r2SCAN predicts that hydrogen in an interstitial position paired with a sulfur substitutional on oxygen (Hᵢ–S_O) in m-hafnium oxide (+3 charge state, on the oxygen site with 3 hafnium neighbors between 2.04 and 2.14 Å) has a Bader charge of one O atom 1.6 Å from the defect center of -1.34 e, a Bader charge of one Hf atom 1.8 Å from the defect center of 2.56 e, a Bader charge of one O atom 2.1 Å from the defect center of -1.30 e, a Bader charge of one Hf atom 2.8 Å from the defect center of 2.62 e, a Bader charge of one Hf atom 2.9 Å from the defect center of 2.65 e and a Bader charge of one O atom 2.9 Å from the defect center of -1.19 e.
r²SCAN on r²SCAN+rVV10 geometries gives an O atom (in HO2; bonded to O, and to Si of the surface) of reacted O2 (turned into HO2 (with H from the slab, on Si)) on α-cristobalite SiO₂(101) surface carrying 4.9 Si-H per nm² (θ = 0.61 nm⁻²) (remark: other products may be lower) a Bader atomic charge q(O) in the electronic ground state of -0.81 e.
r²SCAN on r²SCAN+rVV10 geometries gives a surface O atom (bonded to Si, and to Zn of the adsorbate; accepting an H bond from N; level with the adsorbate-free surface's top heavy atom) beside the adsorbed product of the step O-H* + ZnEt2 → O-ZnEt* + C2H6 on β-Si₃N₄(0001) termination carrying 6.0 OH + 6.0 NH per nm² (θ = 0.67 nm⁻²) (remark: the surface is metastable, as it has a lower form; the product may have lower forms) a Bader atomic charge q(O) in the electronic ground state of -1.48 e and an atoms-in-molecules (AIM) charge on O with the core vacancy present and its charge counted of -0.85 e.
r²SCAN on r²SCAN+rVV10 geometries predicts that a surface O atom (bonded to H and 2 Ti; 0.8 Å below the adsorbate-free surface's top heavy atom) beside intact adsorbed EtCOOH on hydroxylated anatase TiO₂(001) at a terminal OH coverage of 4.7 nm⁻² (θ = 0.78 nm⁻²) (remark: the real surface's full reconstruction is left out) has a Bader atomic charge q(O) in the electronic ground state of -1.26 e and an atoms-in-molecules (AIM) charge on O with the core vacancy present and its charge counted of -0.80 e.
r2SCAN predicts that F on O's site next to Hf on La's site in hexagonal La2O3 (P-3m1) (charge +2, on the O site with 6 La at 2.73 Å) has a Bader charge of one O atom 3.7 Å from the defect center of -1.36 e, an average Bader charge of 2 La atoms 4.0 Å from the defect center of 2.09 e, an average Bader charge of 2 O atoms 4.2 Å from the defect center of -1.36 e, a Bader charge of one La atom 4.3 Å from the defect center of 2.10 e and a Bader charge of one La atom 5.1 Å from the defect center of 2.10 e.
r2SCAN gives a titanium substitutional on zirconium paired with a lanthanum substitutional on zirconium (TiZr–LaZr) in monoclinic zirconia (P2₁/c) (defect charge of -1) an average Bader charge of 2 O atoms 3.1 Å from the defect center of -1.35 e, an average Bader charge of 2 O atoms 3.2 Å from the defect center of -1.29 e, a Bader charge of one O atom 3.3 Å from the defect center of -1.31 e, a Bader charge of one O atom 3.5 Å from the defect center of -1.33 e, an average Bader charge of 2 O atoms 4.0 Å from the defect center of -1.35 e and a Bader charge of one O atom 4.3 Å from the defect center of -1.36 e.
r²SCAN on r²SCAN+rVV10 geometries gives a surface O atom (bonded to H and Zn, and to Sn of the adsorbate; donating an H bond to O; 0.6 Å above the adsorbate-free surface's top heavy atom) beside the adsorbed product of the step O-H* + Sn(iPr)(NMe2)3 → O-Sn(iPr)(NMe2)2* + HNMe2 on hydroxylated (0001) surface of wurtzite ZnO with 5.6 bridging OH groups per nm² (θ = 0.92 nm⁻²) (remark: the slab has an unscreened polarization field; the product may have lower forms) a Bader atomic charge q(O) in the electronic ground state of -1.32 e and an atoms-in-molecules (AIM) charge on O with the core vacancy present and its charge counted of -0.86 e.
r²SCAN on r²SCAN+rVV10 geometries gives a surface O atom (bonded to 2 Ga, and to Ga of the adsorbate; 2.1 Å below the adsorbate-free surface's top heavy atom) beside the adsorbed product of the step O-GaMe2* → O-Ga(CH2)* + CH4 (earlier: GaMe3 binds at O-H and loses Me as CH4) on (010)-oriented β-Ga₂O₃ with a hydroxylated surface (terminal OH: 5.8 × 10¹⁴ cm⁻², bridging OH: 5.8 × 10¹⁴ cm⁻²) (θ = 0.73 nm⁻²) (remark: the product may have lower forms) a Bader atomic charge q(O) in the electronic ground state of -1.30 e and an atoms-in-molecules (AIM) charge on O with the core vacancy present and its charge counted of -0.78 e.
r²SCAN on r²SCAN+rVV10 geometries gives an O atom (bonded to C) of intact adsorbed CO on (111) face of TiN with NH filling all positions of the missing next nitrogen layer (θ = 1.08 nm⁻²) (remark: an idealized termination; a bond of the surface opens; the hole is probably overscreened in this small cell) an atoms-in-molecules (AIM) charge on O with the core vacancy present and its charge counted of -0.71 e and an increase in the adsorbate's Bader electron population with the core hole (an overestimate of the charge transfer) of 0.84.
r²SCAN on r²SCAN+rVV10 geometries predicts that a surface O atom (bonded to 3 Al, and to Al of the adsorbate; 2.6 Å below the adsorbate-free surface's top heavy atom; one of 2 alike) beside the adsorbed product of the step O-H* + AlMe2(OiPr) → O-AlMe(OiPr)* + CH4 on chlorinated α-Al₂O₃(0001) (5.1 terminal Cl/nm², 5.1 bridging OH/nm²) (θ = 0.73 nm⁻²) (remark: the product may have lower forms) has a Bader atomic charge q(O) in the electronic ground state of -1.68 e, an atoms-in-molecules (AIM) charge on O with the core vacancy present and its charge counted of -0.97 e and a spread of initial-state O 1s binding-energy shifts over like sites (maximum minus minimum) of 0.28 eV.
r2SCAN predicts that a missing yttrium atom paired with a germanium substitutional on yttrium (VY–GeY) in cubic yttrium oxide (-2 charge state, at the Y site coordinated by 6 O (2.28 Å) and the one coordinated by 6 O (2.25–2.33 Å)) has a Bader charge of one O atom 1.5 Å from the defect center of -1.35 e, a Bader charge of one O atom 1.6 Å from the defect center of -1.37 e, a Bader charge of one Y atom 2.8 Å from the defect center of 2.20 e, a Bader charge of one O atom 2.8 Å from the defect center of -1.42 e, a Bader charge of one O atom 3.0 Å from the defect center of -1.43 e and a Bader charge of one Y atom 3.1 Å from the defect center of 2.21 e.
r2SCAN predicts that an oxygen substitutional on phosphorus paired with a magnesium substitutional on indium (OP–MgIn) in zincblende indium phosphide (F4̄3m) (charge 0, atom: O with 1 Mg at 2.09 Å and 3 In at 2.33 Å, part of the defect) has a ground-state q_Bader(O) of -1.27 e.
r²SCAN on r²SCAN+rVV10 geometries predicts that an O atom (bonded to H and C, and to Ta of the surface) of intact adsorbed MeOH on amorphous Ta₂O₅ surface at a coverage of 4.7 OH per nm² (θ = 0.79 nm⁻²) (remark: one small patch, and a learned potential made the glass; the surface is metastable, as it has a lower form) has a Bader atomic charge q(O) in the electronic ground state of -1.18 e, an atoms-in-molecules (AIM) charge on O with the core vacancy present and its charge counted of -0.72 e and an increase in the adsorbate's Bader electron population with the core hole (an overestimate of the charge transfer) of 0.15.
r2SCAN predicts that an antimony substitutional on germanium paired with an aluminum substitutional on germanium (SbGe–AlGe) in rutile germanium dioxide (defect charge of 0) has an average Bader charge of 2 O atoms 1.2 Å from the defect center of -1.36 e, an average Bader charge of 2 O atoms 2.4 Å from the defect center of -1.36 e, an average Bader charge of 2 O atoms 2.5 Å from the defect center of -1.30 e, an average Bader charge of 2 O atoms 3.1 Å from the defect center of -1.39 e, an average Bader charge of 2 O atoms 3.2 Å from the defect center of -1.29 e and an average Bader charge of 2 O atoms 3.7 Å from the defect center of -1.30 e.
r2SCAN predicts that a missing oxygen atom paired with a phosphorus substitutional on silicon (VO–PSi) in hafnium silicate (HfSiO₄) (I4₁/amd) (charge -1, atom: O with 1 P at 1.65 Å and 2 Hf at 2.12 to 2.30 Å, 1.6 Å from the defect) has a ground-state q_Bader(O) of -1.42 e and a defect-induced change in the Bader charge on oxygen of 0.06 e.
r2SCAN predicts that a strontium substitutional on lanthanum paired with a fluorine substitutional on oxygen (SrLa–FO) in rhombohedral lanthanum aluminate (defect charge of 0) has an average Bader charge of 4 O atoms 2.4 Å from the defect center of -1.57 e, an average Bader charge of 2 Al atoms 2.5 Å from the defect center of 2.52 e, an average Bader charge of 4 O atoms 3.4 Å from the defect center of -1.57 e, an average Bader charge of 4 O atoms 3.5 Å from the defect center of -1.56 e and an average Bader charge of 2 O atoms 4.2 Å from the defect center of -1.56 e.